{"compound": "(110)-oriented orthorhombic CoCuAl2 surface", "space_group": "Cmme, orthorhombic", "system": "film thickness 6.4 Å", "method": "DFT-PBE", "vacuum work function [eV]": 4.69}
{"compound": "Cs2NaScI6", "space_group": "Fm-3m", "system": "(110) surface, 8.4 Å film", "method": "DFT-PBEsol", "IP [eV]": 5.81}
{"compound": "tetragonal zirconium dioxide (ZrO2)", "space_group": "P4_2/nmc, tetragonal", "system": "(100) face, film thickness 7.2 Å", "method": "DFT-PBEsol", "CBM depth below vacuum [eV]": 2.59, "experimental value": "ZrO2 (phase not stated): electron affinity = 2.5 eV"}
{"compound": "orthorhombic CaHfSi2", "space_group": "Amm2, orthorhombic", "method": "DFT (LDA)", "bulk elastic modulus [GPa]": 105}
{"compound": "MoReSe4", "space_group": "Cm", "method": "DFT-r2SCAN", "density of states within about 0.2 eV of the Fermi energy [states/eV per atom]": 0.395}
{"compound": "Mo2N", "space_group": "P63/mmc", "system": "(10-10) surface, 7.5 Å film", "method": "PET-OMat-S (machine-learned potential)", "specific surface energy [J m-2]": 2.42}
{"compound": "tetragonal Ba2ScTaO6", "space_group": "P4/mmm, tetragonal", "system": "neutral oxygen monovacancy (VO) (next to 2 Sc), vs. pure elements, 30 atoms/cell", "method": "DFT-PBE", "formation energy [eV]": 5.37}
{"compound": "(10-10)-oriented hexagonal close-packed ruthenium surface", "system": "film thickness 14.0 Å", "method": "DFT-PBEsol", "nearest-neighbor distance averaged over all atoms [Å]": 2.611, "slab thickness between the outermost nuclei [Å]": 12.22, "minimum interatomic distance [Å]": 2.592}